Simulation summary

Q: What does r2SCAN+rVV10 give for CoAlSi (F-43m)?
A: The Co d-band centre (occupied states only) is -1.84 eV.